Simulation summary

With DFT-r2SCAN, we obtain for amorphous FeZr (atomic ratio Fe:Zr = 87:13) (remark: a learned potential made the glass) a harmonic heat capacity at 500 K of 0.402 J/(g K) and a harmonic heat capacity at 600 K of 0.405 J/(g K). Calculations on amorphous Ta–Ti–Ge–Hf–O (20.1 at.% Ta, 3.9 at.% Ti, 3.6 at.% Ge, 2.4 at.% Hf and 70 at.% O) with r2SCAN+rVV10 (remark: a learned potential made the glass) yield a harmonic heat capacity at 100 K of 0.137 J/(g K), a harmonic heat capacity at 150 K of 0.203 J/(g K), a harmonic heat capacity at 200 K of 0.255 J/(g K), a harmonic heat capacity at 250 K of 0.295 J/(g K), a harmonic heat capacity at room temperature of 0.325 J/(g K) and a harmonic heat capacity at 400 K of 0.365 J/(g K).